With PET-OMAD-S (machine-learned potential), we obtain for MgCdS2 (P3m1) a shear modulus (Hill average) of 16.31 GPa, a Young's modulus (Hill average) of 44.69 GPa, an elastic constant C11 of 80.18 GPa, an elastic constant C12 of 49.67 GPa, an elastic constant C13 of 42.53 GPa and an elastic constant C33 of 86.58 GPa. With MACE-MPA-0 (machine-learned potential), we obtain for CaCdFe5Zn5 (P3m1) a shear modulus (Hill average) of 37.96 GPa, a Young's modulus (Hill average) of 97.65 GPa, an elastic constant C11 of 121.1 GPa, an elastic constant C12 of 50.85 GPa, an elastic constant C13 of 49.07 GPa and an elastic constant C33 of 147.3 GPa. With MACE-MPA-0 (machine-learned potential), we obtain for GeNiSi (F-43m) a shear modulus (Hill average) of 36.49 GPa, a Young's modulus (Hill average) of 99.86 GPa, an elastic constant C11 of 185.4 GPa, an elastic constant C12 of 97.21 GPa and an elastic constant C44 of 32.15 GPa. With Stillinger-Weber (force field), we obtain for CdHgSe2 (P3m1) a shear modulus (Hill average) of 24.62 GPa, a Young's modulus (Hill average) of 63.89 GPa, an elastic constant C11 of 87.38 GPa, an elastic constant C12 of 36.98 GPa, an elastic constant C13 of 33.36 GPa and an elastic constant C33 of 91.07 GPa. With EAM (force field), we obtain for TiWTa2 (C2/c) a shear modulus (Hill average) of 74.57 GPa, a Young's modulus (Hill average) of 197.3 GPa, a highest zone-centre vibration of the computed cell of 301.5 cm⁻¹ and an energy relative to the C2/m order with 44% unlike pairs of 1.535 meV/atom. Calculations on Mg2STe (R3m) with PBEsol yield a shear modulus (Hill average) of 14.39 GPa, a Young's modulus (Hill average) of 38.94 GPa, an elastic constant C11 of 68.31 GPa, an elastic constant C12 of 33.03 GPa and an elastic constant C13 of 29.66 GPa. With PET-OMat-S (machine-learned potential), we obtain for MnPt2CoB2 (Cm) a shear modulus (Hill average) of 43.78 GPa, a Young's modulus (Hill average) of 120.1 GPa, a Poisson's ratio (Hill average) of 0.372, a longitudinal speed of sound in a polycrystal of 4.035 km/s, a transverse speed of sound in a polycrystal of 1.823 km/s and an elastic Debye temperature of 274.8 K. With GFN1-xTB (tight binding), we obtain for Ga7P4As3 (R3m) a shear modulus (Hill average) of 35.13 GPa, a Young's modulus (Hill average) of 88.97 GPa, an elastic constant C11 of 116.2 GPa, an elastic constant C12 of 40.88 GPa, an elastic constant C13 of 33.41 GPa and an elastic constant C33 of 123.5 GPa. With SevenNet-0 (machine-learned potential), we obtain for Hf2TiNbN4 (Cmmm) a shear modulus (Hill average) of 93.95 GPa, a Young's modulus (Hill average) of 254.3 GPa, a Poisson's ratio (Hill average) of 0.353, a longitudinal speed of sound in a polycrystal of 6.334 km/s, a transverse speed of sound in a polycrystal of 3.017 km/s and an elastic Debye temperature of 452.4 K. With PBE, we obtain for Pb2SnTiO6 (P4mm) a shear modulus (Hill average) of 29.71 GPa, a Young's modulus (Hill average) of 78.16 GPa, an elastic constant C11 of 174.9 GPa, an elastic constant C12 of 92.17 GPa, an elastic constant C13 of 53.29 GPa and an elastic constant C33 of 52.44 GPa. Calculations on NiRh2 (Immm) with MACE-MPA-0 (machine-learned potential) yield a shear modulus (Hill average) of 108.4 GPa, a Young's modulus (Hill average) of 283.5 GPa, a Poisson's ratio (Hill average) of 0.307, a longitudinal speed of sound in a polycrystal of 5.942 km/s, a transverse speed of sound in a polycrystal of 3.134 km/s and an elastic Debye temperature of 440.7 K. With MACE-MPA-0+D3(BJ) (machine-learned potential), we obtain for YAlN2 (P-4m2) a shear modulus (Hill average) of 25.75 GPa, a Young's modulus (Hill average) of 72.59 GPa, an elastic constant C11 of 236.4 GPa, an elastic constant C12 of 94.11 GPa, an elastic constant C13 of 129.7 GPa and an elastic constant C33 of 123.5 GPa.